Calculated properties

According to EAM (force field), FeCo3Pd2 in P3m1 has a V/N of 12.6 Å³ per atom. According to DFT-r2SCAN, the (10-10) surface of ScPt3Al2 in P63/mmc (7.4 Å film) has a surface energy per unit area of 2.01 J m-2. At the r2SCAN+SOC level, MgCe2Cu2 in P4/mbm shows a density of states N(E) averaged over approximately E_F ± 0.2 eV of 1.357 states/eV per atom, a maximum site-projected spin moment of 0.854 μB and a maximum magnitude of the site-projected orbital moment of 0.219 μB. According to SOGGA, neutral V_Ca in CaRu2P2 in I4/mmm (25-atom cell, from the pure elements) (remark: doubtful: it includes the strain energy of another functional's geometry) has a defect formation enthalpy ΔH_f of 3.52 eV.